Computed values

According to r²SCAN+rVV10, (NH3OH)Cl (space group P21/c) has a Cl NQCC (absolute value) of 3.37 MHz, a highest nuclear quadrupole resonance frequency of chlorine of 1.93 MHz, a Vzz(O) of 25.7 ×10²¹ V/m², an O quadrupolar asymmetry parameter ηQ of 0.80, an O NQCC (absolute value) of 15.9 MHz and a highest nuclear quadrupole resonance frequency of oxygen of 4.36 MHz.